rutile GeO2 (P42/mnm), Os on Ge's site, charge +2, atom: O with 1 Os at 1.87 Å and 2 Ge at 1.98 Å, 1.9 Å from the defect by HSE06 ΔSCF on r²SCAN geometries (remark: such values missed their lab check) -> O 1s core-level shift relative to the perfect crystal 1.29 eV
ordered Hf0.5Zr0.5O2 (Pc, #7), magnesium-strontium pair (MgHf–SrHf), polar orthorhombic phase, Hf and Zr in alternate (001) planes, charge 0, atom: O with 1 O at 1.51 Å, 1 Mg at 1.99 Å, 1 Zr at 2.23 Å and 1 Sr at 2.90 Å, 2.0 Å from the defect by PBEsol ΔSCF on r²SCAN geometries (remark: such values missed their lab check; less sure, as charge may have moved towards the hole) -> O 1s core-level shift relative to the same site in the perfect crystal 2.13 eV, O 1s binding energy minus its site-averaged value in the defect-free lattice 1.90 eV